Simulation summary

Within DFT-HSE06, Se on Si's site next to a vacancy of Si in diamond cubic Si [Fd-3m] (charge -1, spin 1/2, about Cs symmetry, nucleus: Si with 4 Si at 2.36 Å, 4.05 Å from the atom with the most spin, mean of 2 alike) (remark: sensitive to the k-mesh) is found to have a Voronoi spin population of the atom of 0.017 electrons, a s contribution to the site's PAW-sphere spin magnetisation of 0.002 electrons and a local p-channel spin population (PAW-sphere projection) of 0.006 electrons.